Simulation summary

Formula	Case	Method	Remark	Oxygen-17 isotropic hyperfine coupling (HFC) [MHz]	Smallest-magnitude principal value of the ¹⁷O hyperfine tensor [MHz]	Principal ¹⁷O hyperfine coupling constant of intermediate magnitude [MHz]	¹⁷O hyperfine tensor eigenvalue of greatest magnitude [MHz]
amorphous form of InGaZnO4	O atom (neighbours Ga at 1.85 Å (which has 4 O), Zn at 1.94 Å (4 O), Zn at 1.98 Å (4 O); 2.39 Å from the defect) at interstitial H (charge 0; as H on metal; nearest metals Zn at 2.0 Å, Ga at 2.3 Å, Ga at 2.5 Å, Zn at 2.6 Å and Zn at 2.7 Å)	r2SCAN meta-GGA	a learned potential made the glass; the structure isn't a minimum in HSE06; this form is never the stable one in HSE06	-21.3	-11.1	-11.6	-41.2
non-crystalline In–Ga–Zn oxide with [In]:[Ga]:[Zn] = 1:4:1	O atom (neighbours Ga at 1.85 Å (which has 5 O), Ga at 2.03 Å (4 O), Zn at 2.04 Å (5 O), In at 2.15 Å (6 O); 2.8 Å from the defect) at an O vacancy (charge +1; the missing O was bonded to 2 Ga; nearest metals Ga at 1.9 Å, Ga at 2.4 Å, Zn at 2.7 Å, Ga at 2.9 Å and Zn at 3.0 Å)	LAK on r2SCAN geometries	not checked against measurements; a learned potential made the glass; this form is never the stable one in HSE06	-78.6	-69.4	-69.5	-97.0